DFT results

Compound, System, Theory, Remark, Core-level C 1s binding-energy shift (relative to C bonded to 3 H and C in gaseous tBuNH2) [eV]
amorphous SiO2 with 4.1 OH per nm², "C atom (in C4H12N, which has no bond to the surface; bonded to 3 H and C; one of 3 alike) of reacted tBuNH2 (turned into C4H12N (with H from the slab, with no bond to the surface)), coverage 0.69 per nm²", HSE06 ΔSCF on r²SCAN+rVV10 geometries, "not checked against measurements; one small patch, and a learned potential made the glass; the surface is metastable, as it has a lower form; other products may be lower", 0.44